DFT results

* orthorhombic zirconium titanium silicide ZrTi7Si8 (Amm2, no. 38), (100) in-plane biaxial strain of -1.6%: DFT (PBEsol) longest distance from Si to its first shell of neighbours 3.041 Å, strain normal to the (100) plane 1.551 %
* tetragonal hafnium titanium nitride Hf3TiN4 (I4/mmm, no. 139): LAK density of states within about 0.2 eV of the Fermi level 0.343 states/eV per atom
* Y3TlZnP4 (P-43m), -1.6% biaxial strain in the (001) plane: WC energy relative to the unstrained cell 2.874 meV/atom, mean in-plane stress, positive in tension -1.023 GPa
* orthorhombic NiRb2C2O6 (Fdd2, no. 43): PBE+U volume 16.5 Å³ per atom
* cubic Ag6AsPO8 (P23, no. 195), at p = 16 GPa: DFT (PBEsol) lattice constant a 5.803 Å, density 7.488 g/cm³, mean distance to the nearest neighbour 1.845 Å, shortest distance from P to its first shell of neighbours 1.546 Å, longest distance from P to its first shell of neighbours 1.546 Å, change in volume -11.52 %
* Hf2ZrS6 (R-3), -1% biaxial strain in the (0001) plane: GW (G0W0@PBE) theoretical smallest direct gap 2.203 eV
* orthorhombic hafnium cobalt iridium silicide HfCoIrSi2 (Cmme, no. 67): DFT (PBEsol) magnetic moment 0.04 μB per atom
* NbN (Fm-3m): r2SCAN meta-GGA (remark: without LO-TO splitting) highest zone-center phonon 385 cm⁻¹
* HfO2 (P42/nmc), +1.5% biaxial strain in the (110) plane: DFT (PBE) strain normal to the (110) plane -0.584 %
* H2CdGeO4 (Pm): DFT (PBEsol) theoretical smallest direct gap 1.474 eV
* rhombohedral indium aluminum phosphide InAl4P5 (R3m, no. 160): DFT (PBE) hole mass (harmonic mean over directions) 0.388 m_e
* rhombohedral BiSbSeTe2 (R3m, no. 160): DFT-LDA formation energy -0.22 eV per atom